Ga2AlN3 (Imm2) | r²SCAN | density: 5.22 g/cm³ | energy above competing phases: 13 meV/atom | cohesive energy: 4.91 eV/atom
LaMg2TaN4 (P3121) | r²SCAN | density: 6.01 g/cm³ | energy above competing phases: 46 meV/atom | cohesive energy: 5.64 eV/atom
HfTi2B6 (P6/mmm) | r2SCAN+rVV10 | density: 7.00 g/cm³ | energy above competing phases: 11 meV/atom | cohesive energy: 7.15 eV/atom | states at Fermi level: 0.12 per eV per atom
LaGd4Y3O8Te2F4 (Amm2) | r²SCAN | density: 6.79 g/cm³ | energy above competing phases: 21 meV/atom | cohesive energy: 6.59 eV/atom
copper tungstate (CuWO4) (P-1) | r2SCAN+U | density: 6.15 g/cm³ | energy above competing phases: 56 meV/atom; vs lab value: CuWO4 (distorted wolframite, P-1): density 7.79 g/cm³ (single crystal, X-ray density, X-ray diffraction)
yttrium oxyiodide (YOI) (P4/nmm) | r2SCAN+rVV10 | density: 5.44 g/cm³ | energy above competing phases: -121 meV/atom | cohesive energy: 5.93 eV/atom
CsInAs4 (C2) | r2SCAN+rVV10 | density: 4.69 g/cm³ | energy above competing phases: 22 meV/atom | cohesive energy: 2.99 eV/atom
LiTa2B2N2 (R-3m) | optB86b-vdW | density: 10.09 g/cm³ | energy above competing phases: 160 meV/atom | states at Fermi level: 0.29 per eV per atom
Sc3ZnC (Pm-3m) | r²SCAN | density: 3.87 g/cm³ | energy above competing phases: 11 meV/atom | states at Fermi level: 0.60 per eV per atom
GeRe2O6 (P42/mnm) | r²SCAN | density: 9.59 g/cm³ | energy above competing phases: 77 meV/atom | cohesive energy: 5.63 eV/atom
Rb2ZnBr4 (P21/m) | r2SCAN+rVV10 | density: 3.87 g/cm³ | energy above competing phases: -14 meV/atom | cohesive energy: 2.94 eV/atom
MgZn2S3 (I-4m2) | r2SCAN+rVV10 | density: 3.41 g/cm³ | energy above competing phases: 32 meV/atom | cohesive energy: 3.59 eV/atom
HfSeS2 (P21/m) | r2SCAN+rVV10 | density: 6.29 g/cm³ | energy above competing phases: 17 meV/atom | cohesive energy: 5.22 eV/atom
As2TeO8 (P21/c) | r2SCAN+rVV10 | density: 5.39 g/cm³ | energy above competing phases: 29 meV/atom | cohesive energy: 4.00 eV/atom
ordered Rb0.5Na0.5NbSe2 (R3m) | r2SCAN+rVV10 | density: 5.79 g/cm³ | energy above competing phases: 32 meV/atom | cohesive energy: 4.47 eV/atom
MgCuGe (F-43m) | GGA-PBEsol | density: 5.29 g/cm³ | states at Fermi level: 0.34 per eV per atom
NaAgZnSiS4 (Pc) | r2SCAN+rVV10 | density: 3.44 g/cm³ | energy above competing phases: 13 meV/atom | cohesive energy: 3.74 eV/atom
K3Nd4InTe8 (R-3m) | r2SCAN+rVV10 | density: 5.21 g/cm³ | energy above competing phases: 12 meV/atom
AgTaI6 (R-3) | r2SCAN+rVV10 | density: 6.20 g/cm³ | energy above competing phases: 26 meV/atom | cohesive energy: 2.97 eV/atom
IrTe3 (Pca21) | r2SCAN+rVV10 | density: 9.45 g/cm³ | energy above competing phases: 16 meV/atom | cohesive energy: 4.05 eV/atom | states at Fermi level: 0.15 per eV per atom; vs lab value: IrTe3 (phase not stated): density 9.5 g/cm³ (298 K)
AgCu2TaSe4 (P-42m) | r2SCAN+rVV10 | density: 6.28 g/cm³ | energy above competing phases: 0 meV/atom | cohesive energy: 4.35 eV/atom
Ir2WO6 (P42/mnm) | r2SCAN+U | density: 11.17 g/cm³ | energy above competing phases: 134 meV/atom
BaIr2Be2 (I4/mmm) | GGA-PBEsol | density: 9.71 g/cm³ | energy above competing phases: 159 meV/atom | states at Fermi level: 0.31 per eV per atom
Be2PtO3 (P42/mmc) | r²SCAN | density: 8.25 g/cm³ | cohesive energy: 5.65 eV/atom